Calculated properties

4H-carborundum, substitutional copper impurity at the silicon site, 4H polytype, charge 0, spin 3/2, on the hexagonal site of Si, about C3v symmetry, nucleus: C with 4 Si at 1.88 to 1.89 Å, 4.76 Å from the atom with the most spin, mean of 6 alike
functional: HSE06
isotropic ¹³C hyperfine coupling a: 3.46 MHz
axial ¹³C hyperfine coupling b (A∥ = a + 2b): 1.55 MHz
net spin on the atom (in its Voronoi cell): 0.039 electrons
net s spin on the atom (in its PAW sphere): 0.002 electrons
net p spin on the atom (in its PAW sphere): 0.024 electrons